First-principles data

Calculations on interstitially incorporated C close to where the SiO₂ film meets the 4H-SiC(11-20) substrate (defect bonded to 1 C and 2 Si at q = +2 and to 1 C and 2 Si at q = -2, located in amorphous SiO₂ 0.9 Å from interface 1) with r²SCAN (remark: one site in one model; one charge is only metastable; its depth differs with its charge; the same calculation in HSE06 missed its lab check) yield a +2/+1 CTL referenced to the 4H-SiC VBM of -0.27 eV.